DFT results

crystal & symmetry & system & method & angle between two F–Si bonds at the central fluorine atom [deg] \\
\hline
4H-SiC & P63mc & N–F complex (N_C–F_C), 4H polytype, charge -1, C1 symmetry, atom: the defect's F, with 2 Si as neighbours & DFT-r2SCAN & 120 \\